Calculated properties

compound & symmetry & functional & ΔH_mix relative to Ga2Al2N3P (Cmm2) and In2Al2N3P (Cmm2) [meV/atom] \\
\hline
monoclinic InGaAl2N3P & Cm & PET-OMAD-S (machine-learned potential) & 13.75 \\